Simulation summary

## sodium copper carbide (NaCuC2) (P4/mmm)
rev-vdW-DF2 results
formation enthalpy: 0.3 eV/atom

## lutetium copper germanide (LuCuGe) (P63/mmc)
vdW-DF-cx results
remark: doubtful: it includes the strain energy of another functional's geometry
formation enthalpy: -0.6 eV/atom

## ScAuZnAl (F-43m)
PET-OMAD-S (machine-learned potential) results
formation enthalpy: -0.6 eV/atom

## CdPb4SSe4 (I-4m2)
r2SCAN results
formation enthalpy: -0.5 eV/atom

## Nb4GaGeC2 (P-6m2)
rSCAN results
remark: doubtful: it includes the strain energy of another functional's geometry
formation enthalpy: -0.7 eV/atom

## Ba3SSe2 (P-3m1)
PBEsol results
formation enthalpy: -2.1 eV/atom

## magnesium mercury telluride (MgHgTe2) (C2/m)
MACE-MPA-0 (machine-learned potential) results
formation enthalpy: -0.4 eV/atom

## AgClSrTe (P4/nmm)
PET-OMAD-S (machine-learned potential) results
formation enthalpy: -1.4 eV/atom